Simulation summary

With HSE06@PBE, we obtain for a two-dimensional (2D) nanosheet of Ba3ICl5 (remark: doubtful) an ionization potential of 7.81 eV.

Calculations on a two-dimensional (2D) nanosheet of FePTe3 with LDA yield an ionization potential of 4.93 eV.

Calculations on a sheet of Ga4N3Cl3 (+2% uniaxial strain along a shortest lattice vector, other dimensions held) with PBE+D3(BJ) (remark: doubtful) yield an ionization potential of 6.54 eV.

Calculations on a two-dimensional (2D) nanosheet of GeBiInTe4 (uniaxially strained by +2.4% along a shortest lattice vector, transverse dimensions unchanged) with HSE06 (remark: doubtful) yield an ionization potential of 5.60 eV.

Calculations on a two-dimensional (2D) nanosheet of Mo4S6TeSe with HSE06 (remark: doubtful) yield an ionization potential of 6.37 eV.

Calculations on a two-dimensional (2D) nanosheet of GeSb2Te4 with r2SCAN (remark: doubtful) yield an ionization potential of 4.71 eV.

Calculations on a two-dimensional (2D) nanosheet of CoO2 (uniaxial strain ε_yy = +3.2%, y in-plane and ⊥ shortest lattice vector) with r2SCAN yield an ionization potential of 8.12 eV.

With rSCAN, we obtain for a two-dimensional (2D) nanosheet of NbS2I2 an ionization potential of 5.82 eV.

Calculations on a two-dimensional (2D) nanosheet of MgI2 with HSE06 yield an ionization potential of 7.04 eV.

Calculations on a two-dimensional (2D) nanosheet of LiO4I with PBE+D3(BJ) yield an ionization potential of 8.47 eV.

With PBE0@PBE, we obtain for a two-dimensional (2D) nanosheet of WSSe (remark: doubtful) an ionization potential of 6.35 eV.

Calculations on a two-dimensional (2D) nanosheet of Sc2SeTe2 with PBEsol (remark: doubtful) yield an ionization potential of 5.34 eV.

Calculations on a two-dimensional (2D) nanosheet of Bi2SSeTe with PBE+D3 (remark: doubtful) yield an ionization potential of 6.14 eV.

With HSE06@PBE, we obtain for a two-dimensional (2D) nanosheet of GeSb2S2Te2 (both in-plane lattice constants changed by +0.8%) (remark: doubtful) an ionization potential of 6.63 eV.

Calculations on a two-dimensional (2D) nanosheet of CuAlTe2 with optB88-vdW yield an ionization potential of 4.61 eV.

With PBE, we obtain for a two-dimensional (2D) nanosheet of TiSnS4 an ionization potential of 6.40 eV.